When the surface reaction CH<sub>2</sub>C(CH<sub>2</sub>)CH<sub>2</sub>O(ads) + O(ads) → CH<sub>2</sub>C(CH)CH<sub>2</sub>O(ads) + OH(ads) on Ru(10-15) is calculated with RPBE//rev-vdW-DF2 (remark: not checked against measurements), the ΔE<sub>rxn</sub> (species adsorbed separately) is 0.64 eV. We ran LC-ωPBE-D3(BJ)/SMD//B3LYP-D4 with no outer waters on the aqueous conversion of [Fe(C2H7NO)(H2O)5]³⁺ (octahedral, sextet, ligand bound by 1 alcohol O, protonated at amine N) to [Fe(C2H8NO)(OH)(H2O)4]³⁺ (octahedral, sextet, ligand bound by 1 alcohol OH, protonated at amine N and coordinated alcohol O) (balanced by liquid water; ligand, in any protonation state: ethanolamine) (remark: not checked against measurements) and found that its standard Gibbs energy difference (products − reactants) at 25 °C is 2.9 kJ mol⁻¹. We ran DFT-r2SCAN on an O atom (bonded to 2 In and 2 Zn; 3.57 Å from the defect) at an O vacancy holding one H (charge +1; as H on metal; the missing O was bonded to 1 In, 1 Ga and 2 Zn; nearest metals Ga at 1.9 Å, In at 2.2 Å, Zn at 2.3 Å, Zn at 2.5 Å and Zn at 3.6 Å) in non-crystalline InGaZnO<sub>4</sub> formed by cooling at 270 kelvin per picosecond (remark: not checked against measurements; a learned potential made the glass; includes a lasting rearrangement of the glass; without the cell's charged background, about 0.2 eV higher per unit of positive charge; with the core hole its sign may differ) and found that its initial-state oxygen 1s core-electron binding energy minus its mean value in the film without defects is -0.26 eV and its defect-induced initial-state shift in the O 1s binding energy of the same atom is -0.24 eV. We ran PBEsol (partly with r2SCAN force constants) + T-matrix and Boltzmann transport on substitutional iridium (Ir<sub>Si</sub>) in diamond cubic silicon (charge +1, no free-carrier scattering, 1e20 defects/cm³) (remark: the same calculation in r2SCAN missed its lab check on dopants that give free carriers; from a small supercell, whose images affect the defect strongly) and found that its κ<sub>L</sub> (300 K, defect mass perturbation only) is 51.0 W m-1 K-1 and its lattice thermal conductivity at 300 K with defect scattering from force-constant changes only is 104 W m-1 K-1. When a boron dopant on a magnesium site (B<sub>Mg</sub>) in rutile magnesium fluoride (space group P4<sub>2</sub>/mnm) is calculated with DD-RSH-CAM, the shortest B–F bond length, q = +1 is 1.34 Å, the magnitude of the B displacement from its lattice site for defect charge +1 is 0.73 Å, the shortest B–F bond length, q = 0 is 1.41 Å, the magnitude of the B displacement from its lattice site for defect charge 0 is 0.70 Å, the shortest B–F bond length, q = -1 is 1.38 Å and the magnitude of the B displacement from its lattice site for defect charge -1 is 1.43 Å. When the gas-phase dissociation TeH(NEtMe)⁺ → Te(NEtMe) + H⁺ is calculated with ωB97M-V//ωB97X-D3(BJ) (remark: not checked against measurements; the ion is at best metastable), the dissociation energy at 0 K is 8.55 eV. When Ti(NH<sub>2</sub>)I on the mixed nitrogen/titanium-terminated TiN (100) surface is calculated with rev-vdW-DF2, the nearest-neighbour Ti_ads–N_surf distance is 1.89 Å, the minimum Ti-Ti bond length between adsorbate and surface is 2.89 Å, the nearest-neighbour I_ads–Ti_surf distance is 3.08 Å, the nearest-neighbour N_ads–Ti_surf distance is 2.23 Å, the d(Ti–I) in the adsorbate is 2.68 Å and the d(Ti–N) in the adsorbate is 2.01 Å. When a Zn atom (bonded to 4 O at 1.91 to 2.12 Å) in gallium zinc oxide (amorphous, 1 Ga per 2 Zn) (defect-free, quenched sample 2) is calculated with HSE06 on r2SCAN geometries (remark: such values missed their lab check; a learned potential made the glass), the zinc-67 quadrupolar coupling C_Q is 30.0 MHz. We ran DFT-r2SCAN on an ordered alloy formed by replacing 1 out of every 8 Ga atoms with Sc in GaAs (gallium arsenide) (space group F-43m) (neutral Ga7ScAs8 cell of symmetry F-43m, in tension along [111], other stresses relaxed) and found that its bond distance r_Ga–As (bond with the largest elongation, ε<sub>tensile</sub> = 0%) is 2.488 Å, its bond distance r_Ga–As (bond with the largest elongation, ε<sub>tensile</sub> = 1%) is 2.505 Å, its bond distance r_Ga–As (bond with the largest elongation, ε<sub>tensile</sub> = 2.5%) is 2.534 Å, its bond distance r_Ga–As (bond with the largest elongation, ε<sub>tensile</sub> = 5%) is 2.587 Å, its bond distance r_Ga–As (bond with the largest elongation, ε<sub>tensile</sub> = 7.5%) is 2.652 Å and its bond distance r_Ga–As (bond with the largest elongation, ε<sub>tensile</sub> = 10%) is 2.729 Å. When an oxygen dopant on a phosphorus site (O<sub>P</sub>) in cubic indium phosphide (space group F-43m) (net spin 0 μB at charge +1 and 1 μB at charge 0) is calculated with HISS (remark: this method missed its lab check), the (1+/0) charge transition level above the VBM is 1.40 eV and the (1+/0) charge transition level below the CBM is 0.33 eV. When the gas-phase reaction RhCp(CO)(NCMe) → RhCp(CO) + MeCN (NCMe: acetonitrile) is calculated with a collision-limit estimate on ωB97M-V//PBE0-D3(BJ) (remark: not checked against measurements; a ground state's spin is unsure), the log10(k∞,max/s⁻¹) at 200 °C is 4.0, the log10(k∞,max/s⁻¹) at 300 °C is 6.4 and the log10(k∞,max/s⁻¹) at 400 °C is 8.1. When cubic Al<sub>2</sub>Pd (space group Fm-3m) is calculated with LAK (remark: not checked against measurements), the spin-summed Fermi surface area is 39.0 Å⁻², the ⟨v<sub>F</sub>⟩ is 11.8 ×10⁵ m/s and the density of states at the Fermi level is 0.364 states/(eV atom). When the etch step *Cu + *I → CuI(g) (the Cu is an adatom, and takes I from the terrace) on Cu(100) with 1.0 I per nm² on its terrace (1.01 nm² cell) is calculated with transition-state theory on RPBE//r2SCAN+rVV10 (remark: not checked against measurements; a higher saddle may lie on the way; the products lie above the transition state), the base-10 logarithm of the rate constant over the barrier, in s⁻¹, at 25 °C is 10.1, the base-10 logarithm of the rate constant over the barrier, in s⁻¹, at 250 °C is 11.0 and the base-10 logarithm of the rate constant over the barrier, in s⁻¹, at 600 °C is 11.4. When NH2NH adsorbed on Mo(110) precovered with 12.5 NH per nm² (1.12 nm² cell) is calculated with rev-vdW-DF2 (remark: this method missed its lab check on clean surfaces), the E<sub>f</sub> (vs. NH<sub>3</sub>(g), H<sub>2</sub>(g)) is 1.03 eV and the shift in adsorption energy vs. the clean surface (positive if weaker) is 1.41 eV. We ran HSE06 ΔSCF on r2SCAN geometries on a vacancy–silicon defect pair (v<sub>O</sub>–Si<sub>Hf</sub>) in monoclinic ordered Hf<sub>0.5</sub>Zr<sub>0.5</sub>O<sub>2</sub> (space group Pc) (polar orthorhombic phase, Hf and Zr in alternate (001) planes, charge 0, on the O site with 2 Hf at 2.04 to 2.13 Å and 1 Zr at 2.17 Å, atom: Hf with 6 O at 2.01 to 2.26 Å and 1 Si at 2.92 Å, 2.2 Å from the defect) (remark: such values missed their lab check, which had only other elements; the frozen core may make Hf's shifts 10 to 20% too large) and found that its Hf 4f core-level shift relative to the perfect crystal is 0.03 eV. We ran B2GP-PLYP-D3(BJ)//ωB97X-D3(BJ) on the gas-phase dissociative electron attachment e⁻ + ZnMe(OSiH3) → ZnMe⁻ + SiH3O (remark: not checked against measurements) and found that its minimum energy thermochemically required for the reaction at 0 K is 3.99 eV. We ran r2SCAN+rVV10 on monolayer MoS<sub>2</sub> supported on a monolayer of polar α-phase In<sub>2</sub>Se<sub>3</sub> (√7×√7 on 2×2 cells, rotated by 19°, the polar layer strained to fit, the polar layer's dipole towards MoS2, which lies on its fourfold side) (remark: not checked against measurements) and found that its CBM of MoS<sub>2</sub> relative to the CBM of the polar layer is 0.191 eV and its MoS<sub>2</sub> CB edge vs. vacuum below the polar layer is -5.614 eV. We ran r2SCAN+rVV10//rev-vdW-DF2 on the Co(0001) surface with a cyclopentadienyl adlayer (1.33 nm² cell) (remark: not checked against measurements; at best metastable in rev-vdW-DF2; its magnetic state may differ from rev-vdW-DF2's) and found that its integral formation energy per adsorbate at 3.8 nm⁻², CH<sub>4</sub>(g)/H<sub>2</sub>(g) references is 5.75 eV. When polar orthorhombic (Pca21) Hf0.5Zr0.5O2 with Lu on 6.25% of the cation sites and compensating vacancies on 1.56% of the O sites (stress-free, one quasi-random Hf15Zr15Lu2O63 cell, uniform polarization reversal through the tetragonal structure) is calculated with DFT-PBEsol (remark: the same calculation in r2SCAN+rVV10 missed its lab check; real films switch at far lower fields), the forward intrinsic coercive field (maximum-slope estimate from the switching path) is 10.6 MV/cm and the intrinsic coercive field for backward switching, from the steepest slope of the energy path is 9.6 MV/cm. We ran ωB97M-V/SMD//B3LYP-D4 on TS2 for Si–Ge bond cleavage in SiH(GeH<sub>3</sub>)(OH)-GeH<sub>3</sub> (SiGe cluster model) by aqueous OH⁻ (3 further explicit waters, etchant at 1 mol/L, associative path; at this point: Si-Ge breaks) and found that its Wiberg bond index of the Si–Ge bond to the leaving group is 0.27, its intrinsic atomic orbital (IAO) charge on the Si center is 1.16 e and its IAO charge q(Ge) of the leaving atom is -0.30 e. When the reaction O-H* + Ru(EtCp)2 → O-Ru(EtCp)* + EtCpH (Ru(EtCp)2 = bis(ethylcyclopentadienyl)ruthenium) at a full inhibitor layer of butanoic acid (bound by nPrCOOH + OH* → C4H7O2* + H2O; 3.4 per nm²), less one molecule per cell, on a-SiO<sub>2</sub> (4.1 OH/nm²) (1.45 nm² cell, gas at 10 Pa) is calculated with transition-state theory on HSE06-D3(BJ)//r2SCAN+rVV10 (remark: not checked against measurements; an unconfirmed saddle; one patch of a glass that a learned potential made; the separated products may be too high; the slab has a lower form; with estimated vibrations), the log₁₀ of the net reaction rate per surface site (s⁻¹) at 150 °C, side reactions ignored is -20.7, the log₁₀ of the net reaction rate per surface site (s⁻¹) at 250 °C, side reactions ignored is -17.4 and the log₁₀ of the net reaction rate per surface site (s⁻¹) at 350 °C, side reactions ignored is -15.1. When B<sub>2</sub>H<sub>6</sub> on hydroxyl-covered wurtzite ZnO (10-10) with μ1-OH, bridging OH and H<sub>2</sub>O densities of 3.0, 3.0 and 3.0 nm⁻², respectively (coverage 0.75 per nm², reacted: 1 of its B on 1 O, rearranged, and in the adsorbate 1 B-H bond opened, and in the surface 1 O-H bond opened and 1 O-H bond formed) is calculated with ωB97M-V//r2SCAN+rVV10 (remark: not checked against measurements; other products may be lower), the reactive adsorption energy from the gas (negative if exothermic) is -0.82 eV. When orthorhombic OsLu<sub>3</sub> (space group Pnma) (r2SCAN structure, axes c < a < b) is calculated with LAK + Boltzmann transport with a constant relaxation time (remark: the same calculation in r2SCAN missed its lab check on Hall coefficients for a constant mean free path), the ordinary Hall coefficient R<sub>0</sub> at 295 K in a weak field parallel to a (negative for electron-like carriers) is -4.88 ×10⁻¹⁰ m³/C, the low-field ordinary Hall constant at 295 K for a field applied along the b direction (positive if hole-like) is -12.1 ×10⁻¹⁰ m³/C, the low-field ordinary R<sub>H</sub> (295 K, H ∥ c) is -4.42 ×10⁻¹⁰ m³/C and the ordinary ⟨R<sub>H</sub>⟩ (295 K, B → 0, orientation average) is -7.14 ×10⁻¹⁰ m³/C. When the aqueous cleavage of the Si-N bond of Si(NH2)3-NHBH2 (a cluster model of SiBN) by acid hydrolysis with H3O⁺ (3 further explicit waters, etchant at 1 mol/L, an alternative to the lowest path found, associative path) is calculated with DLPNO-CCSD(T)/CBS//B3LYP-D4 plus ωB97M-V/SMD solvation (remark: this method missed its lab check; ωB97M-V's Si-N barriers are far below those from measured etch rates), the activation free energy at 25 °C (largest rise from the reactants or any earlier minimum) is 134.5 kJ mol⁻¹.